DFT results

We ran DFT-HSE06 on scheelite-type CaZnF4 and found that its calculated least direct gap is 7.84 eV.
When TiAg3 (P4/nmm) is calculated with derived from r2SCAN and from the RPA on the volume (on r2SCAN's orbitals), the shrinkage by the RPA is 0.8 %.
We ran r2SCAN+rVV10 on Li4CaSb2 (R-3m, rhombohedral) and found that its net magnetic moment is 0.00 μB/atom.
We ran a photovoltaic cell's simulation (drift-diffusion, with HSE06's gap and AMSET on r2SCAN's bands) on ordered AgI1.5Br0.5 (P-1, triclinic) and found that its cell efficiency under the laser at 638 nm is 41.3 %, its fill factor under the laser at 638 nm is 81 %, its short-circuit current per watt under the laser at 638 nm is 507 mA/W and its open-circuit voltage under the laser at 638 nm is 1.01 V.
We ran DFT-r2SCAN on Rb2B12H12 (Fm-3, cubic) and found that its bulk modulus is 12 GPa.
We ran DFT-HSE06 on K3Ag3Sb2 (R-3m, rhombohedral) and found that its calculated band gap is 1.66 eV.
When cubic antiperovskite La3AlN is calculated with DFT-r2SCAN, the shear modulus is 45 GPa and the Young's modulus is 112 GPa.
When the stannite Cu2ZnSiTe4(102) surface is calculated with r2SCAN+rVV10, the surface energy is 0.53 J/m2.